Calculated properties

PBE run on monoclinic YSc₂InN₄ (P2/m, #10), uniaxial strain ∥ [001]: +1% finished: m_e* = 0.29 mₑ